DFT results

Q: What does PET-OMat-S (machine-learned potential) give for Sc2Ni3Si (space group P63/mmc)?
A: The heat of formation is -0.73 eV per atom.

Q: What does HISS+SOC give for the (100) facet of distorted perovskite strontium hafnium sulfide (14.1 Å thick film)?
A: The calculated minimum vertical band gap is 3.013 eV.

Task: estimate the DFT-r2SCAN result for the (100) facet of CrRh2Co (space group I4/mmm) (3.7 Å thick film).
Answer: calculated bandgap 0.00 eV

Task: estimate the DFT-r2SCAN result for the (100) surface of PtNi3 (space group I4/mmm) (9.0 Å film).
Answer: mean nearest-neighbour distance 2.503 Å, film thickness (nucleus to nucleus) 7.233 Å and smallest interatomic separation 2.464 Å

Task: estimate the optB88-vdW+U+SOC result for Rb2MnF5 (space group P4/mmm) (remark: not the ground state).
Answer: magnetic moment 0.50 μB per atom

Task: estimate the PBEsol+DMFT result for the (100) facet of MnFe2Ni3 (space group C2/m) (11.1 Å thick film).
Answer: largest paramagnetic-state d-shell local moment at long times 3.589 Bohr magnetons and maximum short-time (τ = 0) d-shell moment 3.734 Bohr magnetons

Task: estimate the DFT-PBEsol result for Y substituting for Ba in BaSi2 (space group P4332) (1 in 8).
Answer: substitutional energy 0.42 eV

Task: estimate the PBEsol+D3 result for ordered Mg0.2Hg0.4Zn0.4Te (space group I-4m2).
Answer: electron band mass 0.05 m₀

Q: What does vdW-DF-C09 give for BaCu3S3 (space group Pm-3n)?
A: The density of states N(E) averaged over approximately EF ± 0.4 eV is 0.320 states/eV per atom.

Task: estimate the r2SCAN+D3(BJ)-ATM result for the (100) facet of RbK2PtO4 (space group I-4m2) (12.7 Å thick film).
Answer: electron work function 4.54 eV

Q: What does DFT-PBEsol give for LiPoO2Br (space group P21/m)?
A: The calculated bandgap is 3.25 eV.

Task: estimate the DFT-r2SCAN result for the (10-10) facet of Ra2SrPo3 (space group P-3m1) (13.1 Å thick film) (remark: doubtful: the cell's symmetry or starting geometry may have kept it from a lower structure).
Answer: EA 2.91 eV

Task: estimate the DFT-r2SCAN result for Ru5Ni3 (space group C2/m).
Answer: average distance d_avg from Ni to the 12 nearest atoms 2.606 Å

Q: What does DFT-HSE06 give for Ta4AlB10 (space group P6/mmm)?
A: The bulk elastic modulus is 280 GPa.

Q: What does WC give for the (110) facet of Ba2LaAu (space group P4mm) (8.3 Å thick film) (remark: doubtful: it includes the strain energy of another functional's geometry)?
A: The surface energy per unit area is 0.69 J/m2.

Q: What does PET-OMat-S (machine-learned potential) give for Ti2CoGe (space group Pmc2_1)?
A: The Hill-averaged shear modulus GH is 59.28 GPa, the E_VRH is 156.2 GPa, the highest Γ-point phonon frequency of the simulation cell is 291.8 1/cm, the Voigt-Reuss-Hill Poisson ratio ν_VRH is 0.317, the isotropic aggregate VP is 5.924 km s⁻¹ and the polycrystalline shear wave velocity is 3.066 km s⁻¹.